Simulation summary

1. clean Rh(111) surface, W atom (bonded to O and 4 Cl, and to 2 Rh of the surface) of intact adsorbed WOCl4, areal coverage of 1.01 per square nanometer: PBEsol ΔSCF on r2SCAN+rVV10 geometries (remark: not checked against measurements; partly dissociated, with a bond stretched by over 18%; at best metastable, as a reacted form is lower; less sure for a transition metal in a compound) W 4f7/2 CLS after adding the surface's pre-adsorption work function (ref. W bonded to O and 4 Cl in WOCl4 gas) -4.22 eV
2. AlN(10-10) with one OH adsorbed at each top-layer Al site and one H at each top-layer N site, W atom (in F5W; bonded to 5 F, and to O of the surface) of the adsorbed product of the step O-H* + WF6 → O-WF5* + HF, areal coverage of 1.08 per square nanometer: PBEsol ΔSCF on r2SCAN+rVV10 geometries (remark: not checked against measurements; the surface is metastable, as it has a lower form; the product may have lower forms; less sure, as electrons probably drifted into a level that the hole pulls down; less sure for a transition metal in a compound) tungsten 4f7/2 core-electron binding energy shift (ΔCEBE) from W bonded to 6 F in gaseous WF6 -3.37 eV
3. amorphous HfO2 bearing 6.7 OH groups per square nanometer, W atom (bonded to 6 Cl, and to O of the surface) of intact adsorbed WCl6, areal coverage of 0.84 per square nanometer: HSE06 ΔSCF on r2SCAN+rVV10 geometries (remark: not checked against measurements; one small patch, and a learned potential made the glass; at best metastable, as a reacted form is lower; a bond of the surface opens; less sure, as electrons probably drifted into a level that the hole pulls down; less sure for a transition metal in a compound) tungsten 4f7/2 core-electron binding energy shift (ΔCEBE) from W bonded to 6 Cl in gaseous WCl6 -3.21 eV
4. bare Pd(111), W atom (in Cl4W; bonded to 4 Cl, and to 4 Pd of the surface) of the adsorbed product of the step WCl5 → WCl4* + Cl*, coverage 0.95 per nm²: RPBE ΔSCF on r2SCAN+rVV10 geometries (remark: not checked against measurements; the product may have lower forms; less sure for a transition metal in a compound) work-function-corrected W 4f7/2 binding energy shift vs. W with 6 bonded F neighbours in WF6 vapour (Φ of the adsorbate-free surface added) -7.48 eV
5. bare W(110), W atom (in ClOW; bonded to O and Cl, and to 3 W of the surface) of reacted WOCl4 (split into ClOW (on W) and 3 × Cl (on W)), coverage 0.88 per nm²: RPBE ΔSCF on r2SCAN+rVV10 geometries (remark: not checked against measurements; other products may be lower; less sure for a transition metal in a compound) W 4f7/2 CLS after adding the surface's pre-adsorption work function (ref. W bonded to O and 4 Cl in WOCl4 gas) -6.24 eV